compound	space group	system	method	remark	result	experiment
SiC	P-6m2	-	DFT (PBEsol)	-	electronic DOS in a window of about ±0.2 eV centered on the Fermi energy 0.285 states/eV per atom; average electron speed at the Fermi level 10.90 10⁵ m/s; energy per atom referenced to the P3m1 structure 1206 meV atom⁻¹	-
ordered Mg0.75Zn0.25O	P4/mmm	-	PET-OMAD-S+D3(BJ) (machine-learned potential)	-	average volume per atom 9.2 Å^3/atom	-
ZrSnS4	-	two-dimensional (2D) nanosheet, uniaxial strain of +2.4% in the sheet plane, transverse to the shortest primitive vector, no Poisson relaxation	DFT-LDA	-	E_vac − E_CBM 6.58 eV	-
Ta2NbMoC2	P3m1	-	r2SCAN meta-GGA	-	electronic DOS in a window of about ±0.2 eV centered on the Fermi energy 0.328 states/eV per atom	-
ordered WGe0.25Si1.75	Pm	(001) biaxial strain, ε = +1.6%	DFT (PBE)	-	electronic DOS in a window of about ±0.4 eV centered on the Fermi energy 0.168 states/eV per atom; strain energy Es 10.99 meV atom⁻¹; mean in-plane stress (negative in compression) 7.783 GPa	-
BP	Fmm2	at the lattice parameters of BAs	PBE0	-	calculated bandgap energy 1.42 eV	unstrained BP (sphalerite): band gap 2.1 eV (298 K, approximate)
YSc2InN4	Pmmm	(100) biaxial strain, ε = +1%	DFT (PBEsol)	-	hole effective mass (harmonic mean over directions) 0.547 m₀; strain energy Es 2.929 meV atom⁻¹; mean in-plane stress (negative in compression) 3.966 GPa	-
Mg10TlGa	C2	-	r2SCAN meta-GGA	-	theoretical density 3.285 g/cm³; average nearest-neighbour interatomic distance 3.064 angstrom; a-axis length 10.70 angstrom; b 5.462 angstrom; c-axis lattice parameter 9.416 angstrom; cell angle beta (conventional cell) 108.2 degrees	-
Sc2Ge2S5	P-3m1	-	optB88-vdW	-	hole effective mass (harmonic mean over directions) 0.479 m₀	-
scheelite-type NaO4I	I41/a	-3% biaxial strain in the (001) plane	HSE06@PBE	-	calculated smallest direct gap 3.939 eV	-
Li3N	P6/mmm	(0001) biaxial strain, ε = -0.5%	DFT (PBEsol)	-	(0001) out-of-plane strain 0.048 %	-
Be3CoO4	I-42m	-	DFT (PBE)	-	hole effective mass (harmonic mean over directions) 5.893 m₀; polycrystalline shear modulus in the Voigt-Reuss-Hill approximation 100.4 GPa; aggregate Young's modulus Y (VRH) 255.3 GPa; elastic stiffness coefficient c11 284.6 GPa; elastic stiffness coefficient c12 141.4 GPa; elastic stiffness coefficient c13 143.4 GPa	-
Zn2GaIn3O8	R-3m	-1.2% biaxial strain in the (0001) plane	HSE06@PBE	-	calculated bandgap energy 3.06 eV	-
Mg7ZnO8	P2/m	at 1.5 GPa	PBE0@PBE	-	calculated bandgap energy 6.27 eV	-
GaBP2	R3m	(0001) biaxial strain, ε = -3%	r2SCAN meta-GGA	-	frequency of the lowest Γ-point optical mode (negative values denote imaginary frequencies) 135.4 cm^-1	-
GaBNP	P3m1	P = 5 GPa	PET-OMAD-S+D3(BJ) (machine-learned potential)	-	average volume per atom 11.1 Å^3/atom	-
Al2PAs	R3m	-	GFN1-xTB (tight binding)	-	frequency of the lowest Γ-point optical mode (negative values denote imaginary frequencies) 66.73 cm^-1	-
ordered In0.25Ga0.75Te	P3m1	-	PBE+D3(BJ)	without LO-TO splitting	top zone-centre optical mode 282 cm^-1	-
IrCoAl2	P4/mmm	-	DFT (PBE)	-	electronic DOS in a window of about ±0.2 eV centered on the Fermi energy 0.289 states/eV per atom; spin polarization near the Fermi level 26.36 %; largest local spin magnetic moment μ_spin 0.309 Bohr magnetons	-
Ti3Ta5C4	P3m1	(0001) biaxial strain, ε = -1%	DFT (PBE)	-	electronic DOS in a window of about ±0.4 eV centered on the Fermi energy 0.632 states/eV per atom; strain energy Es 4.276 meV atom⁻¹; mean in-plane stress (negative in compression) -4.831 GPa	-
perovskite SrVO3	-	without spin polarization	SCAN	-	electronic DOS in a window of about ±0.4 eV centered on the Fermi energy 0.331 states/eV per atom	-
NbWTi2O8	Pm	(100) biaxial strain, ε = +2.4%	PET-OMat-S (machine-learned potential)	-	average volume per atom 11.7 Å^3/atom	-
Ba2CdGeO5	Pmm2	P = 6 GPa	revPBE	-	average volume per atom 16.6 Å^3/atom	-
PtNiGeSi	Pm	(100) biaxial strain, ε = +3%	DFT (PBE)	-	electronic DOS in a window of about ±0.2 eV centered on the Fermi energy 0.311 states/eV per atom; strain energy Es 16.10 meV atom⁻¹; mean in-plane stress (negative in compression) 5.101 GPa	-